DFT results

ruthenium monoaluminide (RuAl) in #221, freestanding [111]-oriented nanowire, 0.57 nm in diameter,, modeled as a periodic Al5Ru5 cell of 10 atoms
functional: DFT-r2SCAN
remark: magnetic here, unlike the bulk, perhaps spuriously; a lower magnetic state may have been missed
density of states at the Fermi level: 0.423 states/(eV atom)

gold (Au) in #225, isolated 0.44 nm thick (110) slab, 3 monolayers
functional: RPBE on rescaled r2SCAN geometries
density of states at the Fermi level: 0.353 states/(eV atom)

Pt in Fm-3m, free-standing 1.76 nm thick (100) film, 9 atomic layers
functional: PBEsol + non-self-consistent spin-orbit coupling
density of states at the Fermi level: 1.93 states/(eV atom)

Al3Sc in Pm-3m, randomly placed interstitial C atoms, 12.0 per 100 lattice sites
functional: r2SCAN on PBEsol geometries
density of states at the Fermi level: 0.33 states/(eV atom)

niobium trialuminide (Al3Nb) in #139, random substitution of niobium by aluminum, DO22 structure, 3.1 defects/100 lattice sites = 12% of Nb positions
functional: DFT-PBEsol
density of states at the Fermi level: 0.24 states/(eV atom)

Mo in Im-3m, free-standing 0.63 nm thick (100) film, 4 atomic layers, with 10.1 N atoms/nm² adsorbed in an ordered layer on the top face
functional: DFT-r2SCAN
remark: magnetic here, unlike the bulk, perhaps spuriously; functionals differ widely on its moments
DOS at EF per conductor atom: 0.922 states/(eV atom)

aluminium (Al) in #225, freestanding [111]-oriented nanowire, 0.95 nm in diameter,, 31-atom repeat unit
functional: DFT-r2SCAN
density of states at the Fermi level: 0.641 states/(eV atom)

Mo3Al in #223, isolated 0.68 nm thick (100) slab, 5-layer slab, Al/Mo-terminated on both sides
functional: PBEsol on rescaled r2SCAN geometries
remark: functionals differ widely on its moments
density of states at the Fermi level: 0.745 states/(eV atom)

rhodium aluminide (RhAl) in #221, randomly distributed Al vacancies, 11.8 defects per 100 lattice sites, i.e. 24% of the Al sublattice
functional: LDA on PBEsol geometries
density of states at the Fermi level: 0.43 states/(eV atom)

TaAs in I41md, free-standing 0.67 nm thick (112) film, 6 atomic layers, unlike faces with the top one Ta-terminated
functional: DFT-r2SCAN
remark: magnetic here, unlike the bulk, perhaps spuriously; functionals differ widely on its moments
density of states at the Fermi level: 0.410 states/(eV atom)

nickel monoaluminide (NiAl) in #221, isolated 3.04 nm thick (110) slab, 15 layers of atoms, upper face decorated with ordered nitrogen adatoms at an areal density of 8.6 nm⁻²
functional: PBEsol on rescaled r2SCAN geometries
DOS at EF per conductor atom: 0.410 states/(eV atom)

moly disilicide (MoSi2) in #139, isolated 1.81 nm thick (110) slab, 8 monolayers
functional: DFT-r2SCAN
density of states at the Fermi level: 0.332 states/(eV atom)

VSi2 in P6222, randomly placed V vacancies, 12.2 per 100 lattice sites, or 37% of the V sites
functional: r2SCAN on PBEsol geometries
density of states at the Fermi level: 0.41 states/(eV atom)

trititanium aluminide (Ti3Al) in #194, random substitution of aluminum by titanium, 6.2 defects per 100 lattice sites, i.e. 25% of the Al sublattice
functional: LDA on PBEsol geometries
density of states at the Fermi level: 0.71 states/(eV atom)

osmium (Os) in #194, freestanding [0001]-oriented nanowire, 0.64 nm in diameter,, 10-atom repeat unit
functional: PBEsol on rescaled r2SCAN geometries
remark: functionals differ widely on its moments
density of states at the Fermi level: 1.07 states/(eV atom)

Al2Ca in Fd-3m, antisite disorder, long-range order parameter 0.01, where 1 is ordered and 0 random
functional: DFT-PBEsol
remark: the lattice partly rebuilt itself on relaxing; a cell changed shape, which a film might not allow
density of states at the Fermi level: 0.48 states/(eV atom)
E − E_perfect per atom: 0.215 eV per atom